We ran DFT-r2SCAN on a Ga atom (bonded to 4 O; 3.60 Å from the defect) at interstitial H (charge +1; as a hydroxyl; nearest metals Ga at 2.4 Å, In at 2.6 Å, In at 2.8 Å, Zn at 2.9 Å and Ga at 3.1 Å) in amorphous InGaZnO4 (cooled at 270 K/ps) (remark: such values missed their lab check; a learned potential made the glass) and found that its ⁷¹Ga quadrupole coupling C_Q (eQV_zz/h) is -14.0 MHz and its quadrupole asymmetry parameter η is 0.78.